First-principles data

InGaZnO₄ in a low-density amorphous state at 4.75 g/cm³, Zn atom (bonded to 4 O at 1.94 to 2.11 Å), defect-free, quenched sample 6; r2SCAN (remark: such values missed their lab check; a learned potential made the glass; the sign means little, as η is near 1); C_Q(⁶⁷Zn): -21.5 MHz; EFG asymmetry parameter η: 0.92
amorphous SiO₂ with 1.4 free OH per nm², top Si atom (originally bonded to 4 O) carrying 3 acnac (the surface has 3 H on its O atoms; acnac = 4-iminopent-2-en-2-olate), 1.45 nm² cell; r2SCAN+rVV10 (remark: a state is an ion pair, not a neutral adsorbed molecule; a state may be metastable; another bridge of the slab opens too; one patch of a glass that a learned potential made; the site is in a strained three-membered ring; the surface is metastable, as it has a lower form); net Bader charge on the Si atom: 3.31 e; total ligand charge by Bader partitioning: -2.36 e; displacement of the Si atom away from the surface: 2.59 Å; number of surface bonds retained by the Si atom: 0.0